Computed values

Q: What does DFT (LDA) give for a two-dimensional crystal of ordered CuS0.5Te0.5 (space group P4mm, No. 99) (2 ML)?
A: The density of states within about 0.2 eV of the Fermi level is 0.598 states/eV per atom.

Q: What does DFT-PBEsol give for the (100) surface plane of ReMo4 (space group C2/m, No. 12) (19.1-Å-thick slab)?
A: The work function is 4.18 eV.